B3LYP-D4/C-PCM predicts that the scission of the Si-N bond of SiF3-NHSiH3 (a Si3N4 model cluster) by OH⁻ in aqueous solution (4 further explicit waters, etchant at 1 mol/L, associative path) (remark: this method missed its lab check; ωB97M-V's Si-N barriers are far below those from measured etch rates) has a ΔG(lower → upper point) at T = 25 °C using the barrier-determining pair from ωB97M-V of 55.0 kJ mol⁻¹.

B3LYP-D4/C-PCM gives the aqueous cleavage of the Ge-Si bond of GeH2-Si on an edge of a ten-atom cage cut from silicon and capped with H, as on a (100) face, with Si elsewhere (a cluster model of SiGe) by OH⁻ (3 further explicit waters, etchant at 1 mol/L, direct path with no adduct) (remark: this method missed its lab check; ωB97M-V's barriers for Ge and SiGe are far above those from measured etch rates) a ΔG(lower → upper point) at T = 25 °C using the barrier-determining pair from ωB97M-V of 122.1 kJ mol⁻¹.

B3LYP-D4/C-PCM gives the aqueous SiH2(GeH3)-GeH3 + F⁻ reaction (Si–Ge cleavage, SiGe cluster model) (no further explicit waters, etchant at 1 mol/L, associative path) (remark: this method missed its lab check; rough, as its top isn't a saddle; with so few waters the barrier may be far off; ωB97M-V's barriers for Ge and SiGe are far above those from measured etch rates) a ΔG(lower → upper point) at T = 25 °C using the barrier-determining pair from ωB97M-V of 26.6 kJ mol⁻¹.

B3LYP-D4/C-PCM predicts that the aqueous cleavage of the Si-Si bond of SiH(NH2)2-SiH3 (a cluster model of silicon-rich nitride) by F⁻ (3 further explicit waters, etchant at 1 mol/L, associative path) (remark: this method missed its lab check) has a ΔG(lower → upper point) at T = 25 °C using the barrier-determining pair from ωB97M-V of 68.0 kJ mol⁻¹.

B3LYP-D4/C-PCM predicts that aq. Br2 oxidation of Cd(OH)(H2O)2-TeH (Cd-Te bond, CdTe cluster model) (3 further explicit waters, etchant at 1 mol/L, multistep oxidation) (remark: this method missed its lab check; rough, as its top isn't a saddle; the metal has fewer neighbors than in many solids, so may react far more easily than its film; the metal may hold too few waters; ωB97M-V's barriers on metals are below measured ones) has a ΔG(lower → upper point) at T = 25 °C using the barrier-determining pair from ωB97M-V of 7.1 kJ mol⁻¹.

B3LYP-D4/C-PCM gives the aqueous cleavage of the Si-C bond of Si(OH)2F-CH3 (a cluster model of a low-k organosilicate) by H3PO4 (3 further explicit waters, etchant at 1 mol/L, associative path) (remark: this method missed its lab check) a ΔG(lower → upper point) at T = 25 °C using the barrier-determining pair from ωB97M-V of 173.0 kJ mol⁻¹.

B3LYP-D4/C-PCM gives the aqueous cleavage of the Nb-N bond of NbO(OH)2-NHNbO(OH)2 (a cluster model of the oxidised surface of a nitride of Nb) by HF with H3O⁺ (3 further explicit waters, etchant at 1 mol/L, its parts already together, a path on which the metal first binds the new group) (remark: this method missed its lab check; the metal has fewer neighbors than in many solids, so may react far more easily than its film; the metal may hold too few waters; ωB97M-V's barriers on metals are below measured ones; forms with a further bridge, which can be much lower, were left out) a ΔG(lower → upper point) at T = 25 °C using the barrier-determining pair from ωB97M-V of 22.2 kJ mol⁻¹.

B3LYP-D4/C-PCM gives the cleavage of the Si-H bond of Si(GeH3)3-H (a cluster model of SiGe) by HF2⁻ with NH4⁺ in aqueous solution (3 further explicit waters, etchant at 1 mol/L, its parts already together, associative path) (remark: this method missed its lab check) a ΔG(lower → upper point) at T = 25 °C using the barrier-determining pair from ωB97M-V of 105.2 kJ mol⁻¹.

B3LYP-D4/C-PCM gives the aqueous oxidation of the Si-Si bond of Si(OH)3-SiH2CH3 (a cluster model of carbon-doped silicon) by H2O2 (3 further explicit waters, etchant at 1 mol/L, multistep oxidation) (remark: this method missed its lab check) a ΔG(lower → upper point) at T = 25 °C using the barrier-determining pair from ωB97M-V of 92.4 kJ mol⁻¹.

B3LYP-D4/C-PCM predicts that Cd–Se bond cleavage in Cd(OH)(H2O)2-SeH (a cluster model of CdSe) by HBr in aqueous solution (3 further explicit waters, etchant at 1 mol/L, its parts already together, a path on which the metal first binds the new group) (remark: this method missed its lab check; the metal has fewer neighbors than in many solids, so may react far more easily than its film; the metal may hold too few waters; ωB97M-V's barriers on metals are below measured ones) has a ΔG(lower → upper point) at T = 25 °C using the barrier-determining pair from ωB97M-V of 60.8 kJ mol⁻¹.

B3LYP-D4/C-PCM gives the aqueous oxidation of the Si-H bond of SiH(OH)2-H by HO2⁻ (3 further explicit waters, etchant at 1 mol/L, multistep oxidation) (remark: this method missed its lab check) a ΔG(lower → upper point) at T = 25 °C using the barrier-determining pair from ωB97M-V of 62.4 kJ mol⁻¹.

B3LYP-D4/C-PCM gives OH⁻-mediated Cd–Te bond scission in the CdTe model cluster Cd(OH)(H2O)2-TeH in water (3 further explicit waters, etchant at 1 mol/L, hydrolysis) (remark: this method missed its lab check; the metal has fewer neighbors than in many solids, so may react far more easily than its film; the metal may hold too few waters; ωB97M-V's barriers on metals are below measured ones) a ΔG(lower → upper point) at T = 25 °C using the barrier-determining pair from ωB97M-V of 62.7 kJ mol⁻¹.

B3LYP-D4/C-PCM gives the aqueous cleavage of the Si-O bond of Si(OSiH3)2(SiH3)-OSiH3 (a cluster model of silicon's native oxide) by H3PO4 (3 further explicit waters, etchant at 1 mol/L, associative path) (remark: this method missed its lab check) a ΔG(lower → upper point) at T = 25 °C using the barrier-determining pair from ωB97M-V of 77.9 kJ mol⁻¹.

B3LYP-D4/C-PCM predicts that the aqueous cleavage of the Si-C bond of Si(OH)2F-CH2SiH3 (a cluster model of SiC or SiCO) by F⁻ with NH4⁺ (3 further explicit waters, etchant at 1 mol/L, its parts already together, associative path) (remark: this method missed its lab check) has a ΔG(lower → upper point) at T = 25 °C using the barrier-determining pair from ωB97M-V of 170.1 kJ mol⁻¹.

B3LYP-D4/C-PCM gives the aqueous cleavage of the Si-O bond of Si(GeH3)3-OH (a cluster model of SiGe) by water (helped by H3PO4) (3 further explicit waters, etchant at 1 mol/L, associative path) (remark: this method missed its lab check) a ΔG(lower → upper point) at T = 25 °C using the barrier-determining pair from ωB97M-V of 76.9 kJ mol⁻¹.

B3LYP-D4/C-PCM gives the aqueous cleavage of the W-O bond of WO2(OH)-OWO2OH (a cluster model of WO3) by oxalic acid (3 further explicit waters, etchant at 1 mol/L, a path on which the metal first binds the new group) (remark: this method missed its lab check; the metal has fewer neighbors than in many solids, so may react far more easily than its film; the metal may hold too few waters; ωB97M-V's barriers on metals are below measured ones; forms with a further bridge, which can be much lower, were left out) a ΔG(lower → upper point) at T = 25 °C using the barrier-determining pair from ωB97M-V of 43.3 kJ mol⁻¹.